{"formula": "Sb2SiO5", "sg": "C2/c", "xc": "PBEsol", "clamped-ion dielectric permittivity ε(∞)": 3.81, "frequency of the lowest Γ-point optical mode [cm^-1]": 25, "frequency of the highest optical mode at the Γ point (LO–TO splitting included) [cm^-1]": 1061, "average polar-mode frequency ⟨ω⟩ [cm^-1]": 103}
{"formula": "GaP", "xc": "r2SCAN+D4", "average electron effective mass [m_0]": 0.34, "measured": "electron mass = 0.34 m_e (zincblende)"}
{"formula": "trigonal KBe2F5", "sg": "P321", "xc": "HSE06", "computed E_g (direct) [eV]": 9.70}
{"formula": "trigonal ZnGeP2O7", "sg": "P3", "xc": "HSE06, on the structure from r2SCAN", "ion-clamped dielectric constant from the HSE06 hybrid functional": 2.48}
{"formula": "cubic Ti2RuIr", "sg": "Fm-3m", "xc": "PBEsol", "net spin moment [μB per atom]": 0.00}
{"formula": "monoclinic RbNbB2O6", "sg": "Cc", "xc": "r2SCAN, of the electrons alone, at long wavelengths", "refractive index": 1.781, "birefringence": 0.099, "measured": "RbNbB2O6 (phase not stated): refractive index = 1.802 (at 589 nm, greatest principal value)"}
{"formula": "orthorhombic NbBr2F2", "sg": "Immm", "xc": "r2SCAN+rVV10 with independent particles and HSE06's gap, where absorption reaches 1 per μm", "remark": "by direct transitions alone, 0.60 eV above the indirect gap", "optical absorption edge taken at α = 1 μm⁻¹ [eV]": 3.46}
{"formula": "rhombohedral RaPoO3", "sg": "R3c", "xc": "DD-r2SCANH with spin-orbit coupling", "computed band gap [eV]": 2.61}
{"formula": "tetragonal AgO", "sg": "P4_2/mmc", "xc": "r²SCAN", "minimum plasma frequency over all directions [eV]": 2.90, "ρλ product [10⁻¹⁶ Ω m²]": 17.8, "ρλ along the best axis [10⁻¹⁶ Ω m²]": 12.6, "ρλ figure of merit along the least favorable axis [10⁻¹⁶ Ω m²]": 22.4, "root mean square Fermi velocity [10⁵ m/s]": 3.76}
{"formula": "NdOs4B4", "sg": "P42/n", "xc": "r2SCAN+rVV10", "ρ_calc [g cm⁻³]": 13.79, "energy above the convex hull of competing phases [meV/atom]": -34, "electronic density of states at the Fermi level N(E_F) [per eV per atom]": 0.71}
{"formula": "SnF2", "sg": "P4/mbm", "xc": "r2SCAN+rVV10", "E_form [eV per atom]": -2.28, "measured": "SnF2 (monoclinic, C2/c): formation enthalpy = -649 kJ/mol"}
{"formula": "trigonal NaCuTa2N4", "sg": "P-3m1", "xc": "r²SCAN", "clamped-ion dielectric permittivity ε(∞)": 9.86, "frequency of the lowest Γ-point optical mode [cm^-1]": 28, "frequency of the highest optical mode at the Γ point (LO–TO splitting included) [cm^-1]": 769, "average polar-mode frequency ⟨ω⟩ [cm^-1]": 59}